Relaxed structures from a DFT study of Ge on Al's site at the threading screw (c-type) dislocation in AlN (P63mc)

They can include metastable forms and reference structures, such as a clean host or a free molecule. Learned potentials proposed many of the starting structures, and made any amorphous part.

The defect in the dipole's cell (Al335GeN336, charge +1), relaxed in r2SCAN:
672
Lattice="17.0646 -18.8737 2.4891 20.2065 18.8737 -2.4891 0 0 9.9566" pbc="T T T"
N 26.64 11.69 -1.417
N 17.359 11.699 -1.335
N 15.781 14.41 -1.336
N 20.449 11.702 -1.206
N 23.546 11.702 -1.236
N 18.879 14.421 -1.098
N 21.99 14.412 -1.05
Al 14.231 9.888 -1.03
Al 26.67 9.89 -0.871
Al 15.804 7.222 -0.829
Al 17.347 9.895 -0.772
Al 15.779 12.576 -0.843
N 20.418 17.118 -0.8
Al 25.115 7.203 -0.74
Al 20.451 9.895 -0.655
Al 23.558 9.897 -0.689
Al 25.114 12.587 -0.676
Al 17.353 4.505 -0.559
Al 18.901 7.195 -0.65
Al 22.009 7.197 -0.619
Al 18.89 12.596 -0.625
Al 22.001 12.592 -0.575
Al 20.458 4.501 -0.465
Al 23.571 4.503 -0.51
Al 17.314 15.298 -0.509
Al 20.438 15.286 -0.392
Al 18.911 1.811 -0.232
Al 22.019 1.812 -0.219
N 4.904 4.511 -0.112
N 31.071 1.804 0.027
Al 23.517 -0.871 0.125
Al 1.78 0.889 0.087
Al 4.884 0.889 0.087
Al 35.924 0.882 0.137
N 7.975 4.616 0.091
Al 14.128 -0.92 0.197
Al 7.931 0.933 0.245
N 9.33 2.074 0.166
N 32.802 4.499 0.21
Al 26.511 -0.89 0.296
Al 32.713 0.933 0.252
N 9.597 7.208 0.396
Al 15.774 -3.576 0.492
Al 25.079 -3.592 0.528
Al 6.446 3.599 0.476
N 11.156 9.893 0.537
N 11.066 -4.493 0.599
N 11.158 4.501 0.582
N 29.763 -4.496 0.658
Al 11.062 1.501 0.666
N 29.688 4.513 0.679
Al 12.669 -3.522 0.822
Al 7.976 6.349 0.802
N 12.71 7.202 0.753
Al 26.613 -6.327 0.888
Al 28.113 -3.678 0.945
Al 31.28 3.537 0.899
Al 9.444 3.771 0.876
N 28.186 7.203 0.887
N 14.261 9.895 0.871
N 12.876 1.959 1.034
N 26.631 9.886 1.029
N 7.972 -4.479 1.054
N 26.622 4.507 1.146
N 14.286 4.551 1.092
N 15.821 7.208 1.072
N 17.363 9.9 1.127
N 15.814 12.6 1.053
Al 11.132 -6.276 1.178
N 9.553 -1.732 1.219
Al 11.117 6.3 1.161
N 25.081 7.198 1.157
N 20.451 9.899 1.246
N 23.54 9.903 1.211
N 25.087 12.603 1.226
Al 9.573 -8.981 1.321
Al 29.729 -6.302 1.255
N 4.891 -4.468 1.345
N 17.354 4.472 1.341
Al 29.779 6.298 1.282
N 18.906 7.183 1.251
N 21.998 7.187 1.283
Al 12.674 8.992 1.311
N 18.903 12.613 1.274
N 21.994 12.609 1.325
N 31.132 -1.72 1.371
N 28.162 1.826 1.408
N 20.453 4.473 1.437
N 23.552 4.476 1.392
N 17.353 15.327 1.383
Al 9.561 -3.613 1.51
N 6.416 -1.768 1.525
Al 28.222 8.996 1.471
Al 14.234 11.676 1.463
N 20.445 15.311 1.506
Al 8.014 -6.292 1.551
Al 31.242 -3.645 1.635
N 34.342 -1.723 1.621
N 15.78 1.748 1.576
N 25.098 1.766 1.581
Al 12.707 3.679 1.553
Al 14.239 6.34 1.569
Al 15.792 9 1.615
N 3.33 -1.762 1.666
N 18.896 1.768 1.67
N 22.01 1.768 1.684
Al 28.21 3.688 1.654
Al 26.658 6.322 1.652
Al 25.103 8.995 1.722
Al 17.346 11.683 1.741
Al 26.65 11.662 1.666
Al 15.797 14.362 1.742
Al 17.34 6.295 1.81
Al 18.897 8.988 1.796
Al 22.002 8.993 1.835
Al 23.552 11.691 1.842
Al 6.461 -3.602 1.913
Al 29.565 0.694 1.947
Al 15.779 3.606 1.911
Al 20.449 6.293 1.913
Al 23.557 6.299 1.868
Al 20.446 11.69 1.869
N 17.32 -0.929 1.99
N 20.456 -0.922 1.984
N 23.597 -0.924 2.031
N 1.778 0.93 1.988
N 4.887 0.935 1.992
N 35.921 0.94 2.034
Al 25.117 3.614 1.977
Al 18.888 14.387 1.976
Al 21.997 14.384 2.026
Al 3.347 -3.593 2.073
N 14.107 -0.974 2.117
N 7.936 0.946 2.11
Al 18.892 3.601 2.075
Al 22.004 3.602 2.095
Al 7.873 -0.881 2.22
N 26.757 -0.929 2.175
Al 10.667 -0.715 2.198
Al 14.145 0.947 2.183
N 32.729 1.04 2.164
N 18.852 -14.375 2.329
N 18.886 -3.607 2.258
N 22.01 -3.604 2.277
Al 4.879 -0.905 2.332
Al 32.821 -0.825 2.303
Al 17.327 0.911 2.334
Al 26.598 0.92 2.279
Al 20.439 17.074 2.281
N 15.723 -14.378 2.422
N 20.438 -6.288 2.437
N 15.761 -3.615 2.387
N 25.135 -3.599 2.428
Al 1.78 -0.903 2.373
Al 35.934 -0.899 2.381
Al 20.446 0.913 2.372
Al 23.555 0.92 2.375
N 10.969 1.002 2.427
N 6.465 3.625 2.382
N 17.306 -11.686 2.511
N 20.421 -11.675 2.481
N 18.873 -8.985 2.517
N 21.983 -8.97 2.55
N 17.323 -6.295 2.49
N 23.558 -6.287 2.536
N 30.187 -1.139 2.527
N 23.521 -11.641 2.601
N 15.763 -8.999 2.63
N 14.188 -11.678 2.691
N 25.106 -8.982 2.732
N 14.21 -6.333 2.689
N 12.641 -3.676 2.727
Al 15.752 -1.765 2.726
Al 18.887 -1.778 2.664
Al 22.014 -1.776 2.684
Al 3.34 1.786 2.671
N 9.549 3.699 2.736
N 8.021 6.329 2.702
N 26.669 -6.295 2.787
N 28.247 -3.612 2.838
Al 25.161 -1.767 2.811
Al 6.425 1.789 2.77
Al 34.391 1.801 2.797
N 31.266 3.69 2.798
Al 17.301 -15.292 2.873
Al 20.41 -15.291 2.851
N 12.641 -8.985 2.885
Al 20.442 -4.471 2.911
Al 14.189 -15.295 3.041
Al 18.869 -12.594 3.029
N 11.072 -11.671 2.998
Al 17.336 -4.475 2.964
Al 23.553 -4.469 2.999
Al 9.488 1.852 3.041
Al 4.9 4.489 2.963
Al 15.765 -12.594 3.132
Al 21.966 -12.583 3.075
Al 17.331 -9.895 3.141
Al 20.426 -9.883 3.104
Al 18.885 -7.18 3.068
Al 21.983 -7.17 3.095
N 11.084 -6.294 3.079
Al 28.419 -1.797 3.145
N 11.159 6.278 3.062
Al 23.516 -9.864 3.218
N 9.533 -8.98 3.219
Al 15.792 -7.201 3.191
N 29.785 -6.285 3.158
Al 14.247 -4.532 3.174
Al 7.972 4.523 3.222
N 29.738 6.32 3.184
N 12.711 8.97 3.211
Al 14.226 -9.887 3.323
Al 25.083 -7.184 3.272
Al 26.639 -4.486 3.269
Al 12.729 -1.952 3.311
Al 32.879 4.542 3.257
Al 12.662 -12.585 3.379
N 9.42 -3.718 3.379
Al 31.378 1.957 3.351
N 28.191 9.001 3.371
N 14.274 11.663 3.361
Al 26.633 -9.879 3.469
Al 12.68 -7.193 3.476
N 7.954 -6.322 3.452
N 31.347 -3.566 3.511
N 12.675 3.526 3.451
N 28.115 3.742 3.509
N 14.254 6.272 3.464
Al 9.563 7.189 3.466
N 15.815 8.973 3.514
Al 11.122 -9.885 3.624
Al 28.19 -7.192 3.579
N 26.615 6.333 3.553
N 25.082 9.001 3.623
Al 11.123 9.878 3.617
N 17.373 11.671 3.638
N 26.632 11.68 3.567
N 15.849 14.349 3.626
Al 11.101 -4.503 3.664
N 29.631 1.177 3.714
Al 11.074 4.494 3.68
N 17.356 6.268 3.709
N 18.911 8.974 3.696
N 21.999 8.987 3.737
N 23.545 11.705 3.743
Al 9.566 -7.197 3.837
Al 29.756 -4.526 3.771
N 6.421 -3.57 3.823
N 10.963 -1.372 3.794
N 15.795 3.564 3.802
Al 29.775 4.55 3.778
N 20.453 6.273 3.813
N 23.542 6.28 3.77
Al 12.664 7.184 3.843
N 20.455 11.694 3.771
N 25.093 3.578 3.884
N 18.906 14.401 3.877
N 22 14.411 3.928
N 3.331 -3.566 3.973
N 18.898 3.573 3.973
N 21.998 3.574 3.994
Al 28.219 7.218 3.959
Al 14.231 9.87 3.952
N 7.896 -0.864 4.067
N 14.138 0.869 4.098
N 26.566 0.866 4.132
Al 14.204 4.486 4.146
Al 15.782 7.185 4.149
Al 26.661 9.888 4.112
Al 15.8 12.546 4.134
Al 7.963 -4.586 4.17
Al 9.283 -2.047 4.203
N 4.87 -0.872 4.232
N 32.86 -0.81 4.171
N 17.324 0.879 4.227
Al 28.003 2.014 4.195
Al 25.096 7.224 4.242
Al 17.346 9.874 4.206
N 20.443 17.112 4.183
Al 31.28 -1.812 4.271
N 1.781 -0.873 4.273
N 35.951 -0.869 4.276
N 20.446 0.884 4.27
N 23.546 0.886 4.274
Al 12.476 1.769 4.257
Al 26.628 4.594 4.264
Al 18.892 7.186 4.327
Al 20.449 9.889 4.323
Al 23.552 9.903 4.29
Al 25.113 12.591 4.303
Al 4.895 -4.495 4.423
Al 17.323 4.492 4.416
Al 21.999 7.197 4.361
Al 18.898 12.58 4.352
Al 22.003 12.592 4.404
Al 20.443 4.498 4.513
Al 23.553 4.506 4.468
Al 17.345 15.26 4.465
N 15.819 -1.82 4.622
N 18.914 -1.805 4.563
N 22.039 -1.803 4.582
N 3.369 1.813 4.572
Al 15.72 1.803 4.596
Al 20.449 15.28 4.588
Al 6.424 -1.802 4.661
N 25.203 -1.802 4.705
Al 34.379 -1.792 4.696
N 6.508 1.812 4.672
Al 18.876 1.808 4.739
Al 25.097 1.82 4.717
N 34.448 1.84 4.688
N 17.299 -15.255 4.772
N 20.415 -15.258 4.752
N 20.46 -4.49 4.812
Al 3.337 -1.802 4.751
Al 21.994 1.812 4.767
N 14.182 -15.238 4.937
N 18.872 -12.574 4.93
N 17.343 -4.501 4.864
N 23.589 -4.488 4.902
N 9.691 1.858 4.899
N 4.931 4.501 4.866
N 15.756 -12.567 5.032
N 21.982 -12.566 4.976
N 17.329 -9.89 5.041
N 20.437 -9.878 5.005
N 18.891 -7.188 4.968
N 22.005 -7.179 4.996
N 23.545 -9.87 5.117
N 15.792 -7.221 5.09
N 14.273 -4.607 5.07
N 12.918 -2.066 5.143
N 28.514 -1.74 5.103
Al 17.362 -0.88 5.061
Al 20.464 -0.88 5.057
Al 23.589 -0.876 5.09
Al 1.813 0.891 5.066
Al 4.926 0.886 5.076
Al 35.995 0.894 5.109
N 8.053 4.515 5.112
Al 17.298 -17.084 5.178
N 14.208 -9.873 5.222
N 25.12 -7.193 5.169
N 26.708 -4.502 5.155
Al 14.316 -0.925 5.222
Al 26.774 -0.874 5.198
Al 8.12 0.926 5.175
N 31.567 2.092 5.158
N 32.898 4.618 5.156
N 12.645 -12.535 5.271
Al 18.901 -3.574 5.336
Al 32.963 0.934 5.311
Al 18.865 -14.39 5.406
N 26.668 -9.888 5.367
N 12.651 -7.195 5.378
Al 22.008 -3.573 5.354
N 9.609 7.189 5.364
Al 15.765 -14.383 5.502
N 11.091 -9.874 5.524
N 28.238 -7.205 5.477
Al 20.441 -6.272 5.515
Al 15.801 -3.591 5.453
Al 25.12 -3.575 5.514
Al 6.472 3.581 5.47
N 11.155 9.87 5.515
Al 17.329 -11.69 5.589
Al 20.423 -11.684 5.558
Al 18.884 -8.981 5.593
Al 21.978 -8.972 5.629
Al 17.345 -6.282 5.563
Al 23.544 -6.275 5.613
N 11.089 -4.491 5.564
N 29.833 -4.537 5.649
Al 11.186 -1.494 5.645
Al 29.892 1.433 5.602
N 11.18 4.498 5.574
Al 23.511 -11.669 5.687
Al 15.796 -8.997 5.709
N 9.537 -7.189 5.738
N 29.756 4.529 5.671
N 12.707 7.185 5.74
Al 14.231 -11.668 5.765
Al 25.081 -8.987 5.807
Al 14.271 -6.34 5.782
Al 28.231 -3.603 5.847
Al 9.577 3.528 5.798
Al 8.014 6.291 5.773
Al 26.644 -6.299 5.856
Al 12.803 -3.762 5.856
Al 31.443 3.755 5.949
N 28.191 7.217 5.86
N 14.262 9.875 5.85
Al 12.68 -8.983 5.963
N 9.371 -1.949 6.015
N 28.1 1.947 6.028
N 14.274 4.484 6.028
N 15.815 7.185 6.045
N 26.643 9.908 6.011
N 15.836 12.545 6.034
Al 11.128 -11.661 6.083
Al 11.13 -6.29 6.143
N 7.961 -4.541 6.075
N 25.086 7.213 6.142
N 17.369 9.878 6.105
N 31.392 -1.854 6.165
N 12.692 1.739 6.193
N 26.63 4.55 6.163
Al 11.114 6.279 6.152
N 18.909 7.179 6.229
N 20.455 9.896 6.225
N 23.544 9.91 6.191
N 25.098 12.615 6.203
Al 9.574 -8.979 6.297
Al 29.745 -6.319 6.256
N 4.892 -4.461 6.323
N 17.355 4.475 6.319
Al 29.784 6.32 6.26
N 22.002 7.187 6.262
Al 12.675 8.977 6.29
N 18.911 12.601 6.254
N 22 12.611 6.304
N 20.459 4.474 6.415
N 23.56 4.474 6.369
Al 28.229 9.009 6.449
Al 14.236 11.658 6.436
N 17.361 15.292 6.368
Al 9.54 -3.669 6.535
N 15.828 1.776 6.5
Al 12.685 3.618 6.484
Al 14.234 6.296 6.524
N 20.45 15.309 6.487
Al 8.008 -6.33 6.553
Al 31.333 -3.67 6.551
N 34.406 -1.771 6.598
N 6.467 -1.739 6.558
N 18.911 1.772 6.641
N 25.159 1.752 6.619
Al 28.216 3.663 6.58
Al 26.667 6.346 6.647
Al 15.791 8.983 6.589
Al 26.673 11.696 6.644
N 3.35 -1.759 6.653
Al 29.897 -0.981 6.692
N 22.023 1.772 6.668
Al 25.11 9.011 6.703
Al 17.358 11.657 6.721
Al 15.824 14.294 6.72
Al 17.342 6.293 6.788
Al 23.563 6.3 6.845
Al 18.902 8.981 6.776
Al 22.007 8.994 6.814
Al 20.454 11.687 6.848
Al 23.562 11.699 6.82
Al 6.468 -3.596 6.893
Al 15.785 3.609 6.888
Al 20.454 6.293 6.891
N 17.358 -0.927 6.967
N 20.464 -0.92 6.959
N 23.576 -0.925 6.987
N 1.809 0.931 6.967
N 4.933 0.937 6.971
N 35.979 0.933 7.011
Al 18.898 3.603 7.049
Al 25.132 3.614 6.957
Al 18.898 14.377 6.956
Al 22.006 14.388 7.005
N 17.322 -17.054 7.076
Al 3.354 -3.59 7.056
N 26.748 -0.975 7.117
N 14.311 -0.938 7.087
N 8.143 0.983 7.096
Al 22.012 3.604 7.075
N 18.896 -3.607 7.238
Al 8.102 -0.938 7.163
Al 11.578 0.724 7.174
N 30.055 0.713 7.226
Al 14.371 0.888 7.195
N 32.944 0.894 7.18
Al 26.807 0.964 7.213
N 18.874 -14.371 7.307
N 22.008 -3.607 7.255
Al 4.918 -0.902 7.316
Al 32.855 -0.942 7.263
Al 17.363 0.914 7.308
Al 20.461 0.914 7.347
Al 23.582 0.917 7.339
Al 20.434 17.076 7.254
N 15.762 -14.357 7.401
N 20.441 -6.293 7.415
N 15.782 -3.617 7.36
N 25.121 -3.616 7.414
N 11.279 -0.992 7.404
Al 1.798 -0.903 7.354
Al 35.954 -0.906 7.351
N 6.487 3.622 7.366
N 17.32 -11.678 7.49
N 20.433 -11.68 7.46
N 18.88 -8.986 7.495
N 21.99 -8.984 7.529
N 17.331 -6.297 7.465
N 23.554 -6.3 7.513
N 23.543 -11.678 7.583
N 15.774 -8.986 7.61
Al 18.904 -1.778 7.645
Al 3.367 1.787 7.647
N 14.217 -11.64 7.666
N 25.1 -9.011 7.705
N 26.644 -6.368 7.75
N 14.226 -6.318 7.683
N 28.176 -3.799 7.718
N 12.697 -3.69 7.716
Al 15.821 -1.781 7.747
Al 22.004 -1.777 7.657
Al 25.095 -1.763 7.739
Al 6.497 1.772 7.706
N 9.606 3.683 7.704
N 8.034 6.338 7.665
Al 20.429 -15.292 7.83
Al 34.441 1.776 7.797
N 31.31 3.603 7.812
Al 17.326 -15.287 7.853
N 12.647 -8.971 7.864
Al 17.346 -4.48 7.94
Al 20.443 -4.476 7.89
Al 4.911 4.482 7.945
Al 14.231 -15.266 8.006
Al 18.879 -12.592 8.008
N 11.09 -11.649 7.986
Al 18.888 -7.182 8.047
N 11.088 -6.267 8.045
Al 23.536 -4.481 7.979
Al 12.758 -1.844 8.021
Al 31.306 1.718 8.043
Al 15.78 -12.579 8.109
Al 21.976 -12.595 8.057
Al 17.337 -9.89 8.122
Al 20.43 -9.888 8.083
Al 21.981 -7.181 8.073
N 11.163 6.3 8.053
Al 23.52 -9.893 8.195
N 9.538 -8.959 8.198
Al 15.801 -7.194 8.179
Al 25.063 -7.222 8.249
N 29.777 -6.325 8.152
Al 26.586 -4.589 8.229
Al 14.274 -4.515 8.201
Al 27.962 -2.078 8.176
Al 8 4.537 8.151
N 29.737 6.27 8.159
N 12.713 8.987 8.19
Al 14.238 -9.865 8.305
Al 9.517 1.959 8.289
Al 32.887 4.485 8.275
N 28.196 8.985 8.349
N 14.263 11.684 8.335
Al 12.704 -12.525 8.368
Al 26.631 -9.9 8.445
Al 12.683 -7.18 8.45
N 7.993 -6.263 8.448
N 31.405 -3.737 8.449
N 9.57 -3.516 8.434
N 29.75 -1.571 8.423
N 12.827 3.726 8.354
N 14.294 6.33 8.425
N 28.194 3.508 8.502
N 26.648 6.285 8.543
Al 9.565 7.194 8.45
N 15.821 9 8.489
Al 11.126 -9.866 8.606
Al 28.179 -7.219 8.56
Al 11.146 4.509 8.639
N 25.094 8.99 8.601
Al 11.12 9.879 8.595
Al 11.172 -4.486 8.661
Al 29.729 -4.544 8.709
Al 29.804 4.48 8.743
N 17.367 6.281 8.69
N 23.553 6.276 8.744
N 18.911 8.985 8.677
N 22.002 8.988 8.715
Al 9.583 -7.176 8.828
N 6.45 -3.554 8.784
N 11.284 1.381 8.771
N 15.827 3.579 8.798
N 20.46 6.277 8.792
Al 12.681 7.203 8.809
N 18.917 3.576 8.949
N 25.108 3.57 8.852
Al 28.234 7.198 8.947
N 3.346 -3.564 8.955
N 14.351 0.872 9.043
N 22.013 3.576 8.974
Al 8.041 -4.478 9.129
N 8.104 -0.859 9.079
Al 14.285 4.593 9.144
Al 31.328 -2.067 9.241
Al 9.762 -1.763 9.242
N 32.773 -0.966 9.184
N 4.917 -0.87 9.209
N 17.378 0.88 9.208
N 20.468 0.883 9.247
N 23.577 0.877 9.236
N 26.743 0.858 9.155
Al 12.964 2.055 9.179
Al 26.681 4.514 9.215
N 1.786 -0.875 9.254
N 35.928 -0.878 9.252
Al 4.922 -4.482 9.399
N 18.88 -1.805 9.547
N 3.332 1.814 9.546
Al 28.246 1.891 9.495
Al 6.521 -1.794 9.578
N 15.741 -1.805 9.649
N 21.992 -1.806 9.56
N 25.058 -1.818 9.645
N 6.428 1.829 9.602
Al 15.823 1.811 9.636
Al 25.143 1.818 9.637
N 20.429 -15.257 9.73
Al 3.361 -1.798 9.72
Al 34.371 -1.817 9.673
N 34.324 1.796 9.701
N 17.312 -15.258 9.754
N 17.316 -4.495 9.844
N 20.44 -4.493 9.791
N 14.197 -15.262 9.91
N 18.872 -12.572 9.909
N 18.878 -7.186 9.948
N 23.555 -4.504 9.88
N 12.558 -1.851 9.879
N 15.755 -12.57 10.01
N 21.985 -12.572 9.957
N 17.319 -9.884 10.022
N 20.432 -9.88 9.984
N 21.992 -7.185 9.974
N 27.9 -2.033 10.028
Al 20.434 -0.879 10.04
Ge 29.286 -0.774 9.995
N 23.538 -9.876 10.094
N 15.765 -7.196 10.076
N 25.096 -7.217 10.149
N 26.64 -4.576 10.133
N 14.193 -4.511 10.093
Al 17.322 -0.877 10.051
Al 17.322 -17.088 10.16
N 14.201 -9.878 10.205
N 12.646 -12.574 10.268
N 26.664 -9.888 10.347
N 12.635 -7.191 10.348
Al 18.881 -3.574 10.316
Al 21.986 -3.576 10.334
Al 18.873 -14.39 10.384
Al 15.767 -14.389 10.475
Al 20.423 -11.686 10.537
N 11.087 -9.887 10.504
N 28.219 -7.208 10.461
Al 17.331 -6.276 10.547
Al 20.43 -6.273 10.494
Al 17.325 -11.689 10.567
Al 18.878 -8.98 10.573
Al 21.973 -8.975 10.606
Al 23.53 -6.284 10.592
Al 23.515 -11.672 10.658
Al 15.782 -8.986 10.69
N 9.539 -7.186 10.725
Al 14.227 -11.68 10.75
Al 25.073 -8.997 10.788
Al 14.229 -6.29 10.755
Al 12.674 -8.981 10.942
Al 11.122 -11.683 11.058
N 17.271 -17.066 12.063
